Simulation summary

[SCAN+rVV10] Co2Pt7 in P-31m: net magnetic moment μ = 0.65 μB per atom
[MS0] NbVI6 in P-31m: net magnetic moment μ = 0.25 μB per atom
[DFT-LDA] tetragonal titanium chromium nitride (Ti2CrN3) in I4/mmm, -0.75% biaxial strain parallel to (001): net magnetic moment μ = 0.29 μB per atom
[vdW-DF] monoclinic barium copper manganese selenide (BaCuMnSe3) in P21/m: net magnetic moment μ = 0.67 μB per atom
[DFT (PBEsol)] tetragonal intermetallic Nb2Co3 in I4/mmm, fixed Nb2Ru3 cell: net magnetic moment μ = 0.28 μB per atom
[DFT (PBEsol)] GdSc2ZnN in P4/mmm, at 7.5 GPa: net magnetic moment μ = 1.48 μB per atom
[HSEsol] rhombohedral bismuth vanadium chloride (BiVCl6) in R-3, uniaxial [0001] strain of +2%: net magnetic moment μ = 0.25 μB per atom
[r2SCAN+rVV10] CoC4N2H4F2 in Cmmm (remark: not the ground state): net magnetic moment μ = 0.23 μB per atom